Simulation summary

Compound & Space group & System & Theory & Remark & Result \\
\hline
AlAs & - & substitutional chromium on the aluminum site, lowest-energy structure taken separately for each charge & HSE & not checked against measurements & charge-state transition level (0/-1) referenced to the VBM 0.99 eV; pressure coefficient of the (0/-1) transition level relative to the valence band maximum 22 meV/GPa; shift per unit pressure of the (0/-1) trap depth measured from the conduction band edge, EC − ET -43 meV/GPa \\
monoclinic ZrO2 & P21/c & Se on O's site, on the O site with 3 Zr neighbours at a mean 2.09 Å, net spin 0 μB at charge +4 and 1 μB at charge +3, in a metastable form at charge +4 & HISS & it has rearranged away from the named sites; one charge is never the lowest (negative U); this method missed its lab check & charge-state transition level (+4/+3) referenced to the VBM 2.73 eV; charge-state transition level (+4/+3) under the CBM 3.41 eV \\
ordered Hf0.5Zr0.5O2 & Pc & substitutional scandium on the hafnium site next to substitutional lanthanum on the zirconium site, ordered alloy, lowest-energy configuration for each charge state & DD-r2SCAN & the pair may not be bound; its two charges lie on unlike sites or axes; not checked against measurements & charge-state transition level (0/-2) referenced to the VBM 1.58 eV; pressure coefficient of the (0/-2) transition level relative to the valence band maximum 6 meV/GPa; shift per unit pressure of the (0/-2) trap depth measured from the conduction band edge, EC − ET 8 meV/GPa \\
β-Si3N4 & P6_3/m & substitutional carbon on the silicon site, total spin moment of 0 μB in the 0 charge state and 1 μB in the -1 charge state & r²SCAN & one charge is never the lowest (negative U); this method missed its lab check & charge-state transition level (0/-1) referenced to the VBM 3.54 eV; charge-state transition level (0/-1) under the CBM 1.45 eV \\
rhombohedral YOF & R-3m & substitutional bismuth on the yttrium site & DD-RSH-CAM & spin-orbit coupling matters here, and is left out; a charge may not be stable; the carriers may be the host's own; the host's gap may be too wide & charge-state transition level (+2/+1) referenced to the VBM 2.41 eV; charge-state transition level (+2/+1) under the CBM 6.11 eV \\
ordered Mg0.5Zn0.5Se & P-4m2 & substitutional rhodium on the magnesium site, atomically ordered alloy & DD-RSH-CAM & less sure for a partly filled d or f shell; a charge may not be stable & charge-state transition level (+2/+1) referenced to the VBM 0.16 eV; charge-state transition level (+2/+1) under the CBM 3.60 eV \\
β-Ga2O3 & C2/m & Fe on Ga's site next to Li on Ga's site, in its lowest form at each charge & r²SCAN & its two charges lie on unlike sites or axes; not checked against measurements & charge-state transition level (0/-1) referenced to the VBM 0.52 eV; pressure coefficient of the (0/-1) transition level relative to the valence band maximum 5 meV/GPa; shift per unit pressure of the (0/-1) trap depth measured from the conduction band edge, EC − ET 40 meV/GPa \\
InGaZnO4 & P2/m & zinc vacancy next to substitutional nitrogen on the oxygen site, cation-ordered model, O sublattice site surrounded by 2 Ga + 2 Zn at 1.99 Å on average, spin moment 1 μB at charge +2 and 2 μB at charge +1, higher-energy local minimum at charge +2 & r²SCAN & the same atoms are lower as another defect; this method missed its lab check & charge-state transition level (+2/+1) referenced to the VBM 0.33 eV; charge-state transition level (+2/+1) under the CBM 1.46 eV \\
Ge & - & carbon on a lattice site next to carbon on a lattice site, total spin moment of 0 μB in the 0 charge state and 1 μB in the -1 charge state & HISS & the pair isn't bound at some charges; this method missed its lab check & charge-state transition level (0/-1) referenced to the VBM 0.43 eV; charge-state transition level (0/-1) under the CBM 0.64 eV \\
rhombohedral LaAlO3 & - & substitutional indium on the lanthanum site & HSE & r2SCAN misplaces the host's 4f levels; the host's gap may be too narrow & charge-state transition level (0/-2) referenced to the VBM 3.56 eV; charge-state transition level (0/-2) under the CBM 1.92 eV \\
fluorine occupying one sulfur site in a single layer of 2H-MoS2 in vacuum with both in-plane lattice constants expanded by 4% & - & - & rev-vdW-DF2 & such values missed their lab check & charge-state transition level (+1/0) referenced to the VBM 0.39 eV; charge-state transition level (+1/0) under the CBM 0.51 eV; ε(+1/0) − E_vac -5.55 eV \\
Zn4SeS3 & P-43m & B on Zn's site, an ordered alloy & DD-RSH-CAM & this method missed its lab check & charge-state transition level (+1/-1) referenced to the VBM 3.54 eV; charge-state transition level (+1/-1) under the CBM 0.17 eV \\
α-Al2O3 & R-3c & interstitial Mo, net spin 1 μB at charge +1 and 0 μB at charge 0 & HISS & this method missed its lab check & charge-state transition level (+1/0) referenced to the VBM 6.84 eV; charge-state transition level (+1/0) under the CBM 2.61 eV \\
one N atom replacing one O atom in amorphous In-Zn oxide (In:Zn atomic ratio 1:2) & - & original local environment of the O site: 2 Zn at 1.94 and 2.32 Å, 2 In at 2.17 and 2.17 Å & HSE & a learned potential made the glass; not checked against measurements, and a related check on crystals missed; one site in one model; includes a lasting rearrangement of the glass & charge-state transition level (+1/-1) referenced to the VBM 1.43 eV \\
Ge4Se3S & P-1 & N on Se's site, an ordered alloy, on the 2i site with 3 Ge neighbours at a mean 2.56 Å & HSE & may be too deep; a lower state may be missing; not checked against measurements & charge-state transition level (0/-1) referenced to the VBM 0.11 eV; charge-state transition level (0/-1) under the CBM 1.35 eV \\
GaP & - & palladium in an interstitial position & HSE & a lower state may be missing; less sure for a partly filled d or f shell; a charge may not be stable; this method missed its lab check & charge-state transition level (+1/0) referenced to the VBM 0.10 eV; charge-state transition level (+1/0) under the CBM 2.16 eV \\
vanadium-for-zirconium substitution in an isolated 1T-phase ZrSe2 monolayer & - & - & HSE & depends on the cell's size; the carrier is lower when delocalised; such values missed their lab check & charge-state transition level (+2/0) referenced to the VBM -0.25 eV; charge-state transition level (+2/0) under the CBM 1.46 eV; ε(+2/0) − E_vac -6.43 eV \\
ordered Ga0.5Al0.5Sb & P-4m2 & substitutional phosphorus on the gallium site, atomically ordered alloy & r2SCAN+rVV10 with HSE06 band edges & a charge may not be stable; spin-orbit coupling matters here, and is left out & charge-state transition level (+2/+1) referenced to the VBM 0.25 eV; charge-state transition level (+2/+1) under the CBM 0.84 eV \\
alpha-quartz SiO2 & - & substitutional hafnium on the silicon site next to substitutional carbon on the silicon site, lowest-energy structure taken separately for each charge & HSE & not checked against measurements & charge-state transition level (+1/0) referenced to the VBM 1.21 eV; pressure coefficient of the (+1/0) transition level relative to the valence band maximum -135 meV/GPa; shift per unit pressure of the (+1/0) trap depth measured from the conduction band edge, EC − ET 240 meV/GPa \\
single Rh impurity atom in glassy SiO2 with 1 OH group to 6 Si & - & averaged over cells with only the lowest-energy site of each counted & r2SCAN+rVV10 on r2SCAN geometries & not checked against measurements; the glass is a bond-switching model & charge-state transition level (+2/+1) referenced to the VBM 1.04 eV; charge-state transition level (+1/0) referenced to the VBM 3.17 eV; charge-state transition level (0/-1) referenced to the VBM 4.55 eV \\
AlN & - & nitrogen self-interstitial, total spin moment of 1 μB in the 0 charge state and 0 μB in the -1 charge state & DD-r2SCAN & - & charge-state transition level (0/-1) referenced to the VBM 3.23 eV; charge-state transition level (0/-1) under the CBM 3.41 eV \\
GaAs & - & hydrogen in an interstitial position next to substitutional selenium on the arsenic site, lowest-energy structure taken separately for each charge & r²SCAN & the pair may not be bound & charge-state transition level (+2/0) referenced to the VBM 0.12 eV; pressure coefficient of the (+2/0) transition level relative to the valence band maximum -35 meV/GPa; shift per unit pressure of the (+2/0) trap depth measured from the conduction band edge, EC − ET 146 meV/GPa \\
2H-MoTe2 & P6_3/mmc & substitutional gadolinium on the molybdenum site & DD-RSH-CAM & a charge may not be stable; this method missed its lab check; 4f levels left out & charge-state transition level (-2/-3) referenced to the VBM 1.06 eV; charge-state transition level (-2/-3) under the CBM 0.08 eV \\
PbZrO3 & Pbam & Ru on Zr's site & r2SCAN with HSE06 band edges & less sure for a partly filled d or f shell; the host's gap is unsure & charge-state transition level (+1/0) referenced to the VBM 1.73 eV; charge-state transition level (+1/0) under the CBM 2.12 eV; charge-state transition level (0/-1) referenced to the VBM 2.29 eV; charge-state transition level (0/-1) under the CBM 1.56 eV; charge-state transition level (-1/-2) referenced to the VBM 2.74 eV; charge-state transition level (-1/-2) under the CBM 1.11 eV \\
m-HfO2 & - & hydrogen in an interstitial position next to substitutional niobium on the hafnium site, lowest-energy structure taken separately for each charge & HSE & not checked against measurements & charge-state transition level (0/-1) referenced to the VBM 4.26 eV; pressure coefficient of the (0/-1) transition level relative to the valence band maximum 19 meV/GPa; shift per unit pressure of the (0/-1) trap depth measured from the conduction band edge, EC − ET -18 meV/GPa \\
MgZn7Se8 & F-43m & Si on Se's site, an ordered alloy, on the 16e site with 4 Zn neighbours at a mean 2.47 Å & r2SCAN with HSE06 band edges & may be too deep; the host's gap may be too narrow & charge-state transition level (+2/0) referenced to the VBM 0.61 eV; charge-state transition level (+2/0) under the CBM 1.88 eV \\
ordered Ga0.875Al0.125As & F-43m & substitutional iodine on the arsenic site, ordered-alloy host, Wyckoff position 16e, coordinated by 1 Al and 3 Ga (mean bond length 2.45 Å) & HSE & spin-orbit coupling matters here, and is left out & charge-state transition level (+2/0) referenced to the VBM 1.42 eV; charge-state transition level (+2/0) under the CBM 0.06 eV \\
substitutional Mn on the B site (Mn_B) in freestanding monolayer h-BN & - & - & r2SCAN+rVV10 & such values missed their lab check & charge-state transition level (+1/0) referenced to the VBM 0.58 eV; ε(+1/0) − E_vac -5.47 eV; charge-state transition level (0/-1) referenced to the VBM 3.19 eV; ε(0/-1) − E_vac -2.86 eV \\
Lu_W in free-standing monolayer 2H-WSe2 & - & - & r2SCAN+rVV10 & such values missed their lab check & charge-state transition level (+1/0) referenced to the VBM -0.19 eV; charge-state transition level (+1/0) under the CBM 1.89 eV; ε(+1/0) − E_vac -5.54 eV; charge-state transition level (0/-1) referenced to the VBM 0.74 eV; charge-state transition level (0/-1) under the CBM 0.96 eV; ε(0/-1) − E_vac -4.60 eV \\
ordered In0.25Al0.75As & P-43m & substitutional tantalum on the aluminum site, atomically ordered alloy & HSE & spin-orbit coupling matters here, and is left out; less sure for a partly filled d or f shell; a charge may not be stable & charge-state transition level (0/-1) referenced to the VBM 2.15 eV; charge-state transition level (0/-1) under the CBM 0.00 eV \\
vacancy of In beside an adatom of H in free-standing monolayer InSe & - & - & dielectric-dependent range-separated hybrid r2SCAN & such values missed their lab check & charge-state transition level (0/-1) referenced to the VBM 2.70 eV; charge-state transition level (0/-1) under the CBM 0.48 eV; ε(0/-1) − E_vac -4.25 eV; charge-state transition level (-1/-2) referenced to the VBM 2.96 eV; charge-state transition level (-1/-2) under the CBM 0.22 eV; ε(-1/-2) − E_vac -3.99 eV \\
ferroelectric LiNbO3 & - & substitutional lead on the niobium site & DD-RSH-CAM & spin-orbit coupling matters here, and is left out; this method missed its lab check & charge-state transition level (+1/-1) referenced to the VBM 2.06 eV; charge-state transition level (+1/-1) under the CBM 4.13 eV; charge-state transition level (-1/-3) referenced to the VBM 4.37 eV; charge-state transition level (-1/-3) under the CBM 1.82 eV \\